Simulation summary

| Formula | Space group | Case | Method | Result |
|---|---|---|---|---|
| cinnabar (mercury sulfide) | P3_221 | -4.5% biaxial strain in (10-10), no Poisson relaxation | r2SCAN+D3(BJ) | mean distance to the closest neighbouring atom 2.399 Å; distance from mercury to the closest atom in its first coordination shell 2.398 Å |
| Ga3AlAsBi3 | Pmm2 | lattice fixed to that of Ga3AlAsSb3 | DFT (r2SCAN) | mean distance to the closest neighbouring atom 2.547 Å; ⟨d⟩ from the Bi site to its 4 NNs 2.664 Å |
| 2H-silicon | - | sheared by +1.5% between the [1-100] and [0001] axes | hybrid DFT (HSE06) | mean distance to the closest neighbouring atom 2.347 Å; distance from silicon to the closest atom in its first coordination shell 2.346 Å; maximum first-shell bond length around silicon 2.369 Å |
| Li5NCl2 | Immm | lattice fixed to that of Li5NBr2 | DFT (PBEsol) | mean distance to the closest neighbouring atom 2.112 Å; ⟨d⟩ from the Cl site to its 6 NNs 2.638 Å |
| CaSrSb2As2 | Pm | lattice fixed to that of BaSrSb2As2 | DFT (PBEsol) | mean distance to the closest neighbouring atom 2.919 Å; ⟨d⟩ from the Ca site to its 10 NNs 3.354 Å |
| Sc8Zr2ZnHg | I4/mmm | +2% [110] uniaxial strain, lateral dimensions fixed | DFT (r2SCAN) | mean distance to the closest neighbouring atom 3.091 Å; distance from zinc to the closest atom in its first coordination shell 2.971 Å; maximum first-shell bond length around zinc 3.311 Å |
| dicobalt carbide | Pnnm | +2.4% [100] uniaxial strain, lateral dimensions fixed | DFT (r2SCAN) | mean distance to the closest neighbouring atom 1.889 Å; distance from carbon to the closest atom in its first coordination shell 1.889 Å; maximum first-shell bond length around carbon 1.902 Å |
| SrRh3Sn2 | P6mm | on the lattice of CaRh3Sn2 | DFT (r2SCAN) | mean distance to the closest neighbouring atom 2.731 Å; ⟨d⟩ from the Sr site to its 6 NNs 3.196 Å |
| Sc2In2S | R-3m | -1.5% [11-20] uniaxial strain, lateral dimensions fixed | DFT (r2SCAN) | mean distance to the closest neighbouring atom 2.635 Å; distance from scandium to the closest atom in its first coordination shell 2.518 Å; maximum first-shell bond length around scandium 2.527 Å |
| CsTlIn2I4 | P2/m | +1% [010] uniaxial strain, lateral dimensions fixed | DFT (r2SCAN) | mean distance to the closest neighbouring atom 3.545 Å; distance from indium to the closest atom in its first coordination shell 3.474 Å; maximum first-shell bond length around indium 3.616 Å |
| BaSrTe2 | P4/mmm | +2% [001] uniaxial strain, lateral dimensions fixed | DFT (r2SCAN) | mean distance to the closest neighbouring atom 3.451 Å; distance from strontium to the closest atom in its first coordination shell 3.451 Å; maximum first-shell bond length around strontium 3.519 Å |
| MgHg4Se4Te | I-4m2 | +3.6% biaxial strain in (001), no Poisson relaxation | DFT (r2SCAN) | mean distance to the closest neighbouring atom 2.737 Å; distance from selenium to the closest atom in its first coordination shell 2.661 Å; maximum first-shell bond length around selenium 2.757 Å |